{"compound": "Bi2SSe2", "space_group": "Pnma", "system": "(010) surface, 8.1 Å film", "method": "hybrid DFT (HSE06)", "mean distance to the nearest neighbour [Å]": 2.620, "distance between the film's outermost nuclei [Å]": 7.383, "shortest distance between two atoms [Å]": 2.536}